Simulation summary

Calculations on Ba2LaAu (No. 99) with PBEsol yield a N(E) within ~0.2 eV of EF of 1.455 states/eV per atom, an average Fermi velocity of 2.519 10⁵ m/s, a Voigt–Reuss–Hill shear modulus of 10.80 GPa, an isotropic Young's modulus in the Voigt–Reuss–Hill (VRH) scheme of 27.22 GPa, an elastic modulus C11 of 46.41 GPa and an elastic modulus C12 of 12.29 GPa.